* magnesium oxide (MgO), N_O–H_i complex, charge -1, spin 1/2, about Cs symmetry, nucleus: O with 1 H at 1.91 Å and 6 Mg at 2.02 to 2.26 Å, 1.91 Å from the atom with the most spin, mean of 2 alike: DD-PBE0 on HSE06 geometries (remark: this charge is never the stable one) ¹⁷O A_iso -95.0 MHz, axial component of the ¹⁷O hyperfine tensor, (A∥ − A_iso)/2 -20.7 MHz, integrated spin magnetization in the atom's Voronoi volume 0.121 electrons
* 4H-SiC, P_C–P_Si complex, 4H polytype, charge +1, spin 1/2, on the hexagonal site of C and the quasi-cubic site of Si, about Cs symmetry, nucleus: Si with 4 C at 1.87 to 1.91 Å, 3.11 Å from the atom with the most spin, mean of 2 alike: r²SCAN on HSE06 geometries (remark: this charge is never the stable one; rough, as it's sensitive to the k-mesh; the isotropic part lacks core polarization) isotropic hyperfine constant a(²⁹Si) -18.3 MHz, ²⁹Si anisotropic hyperfine parameter b (with A∥ = a + 2b) -1.37 MHz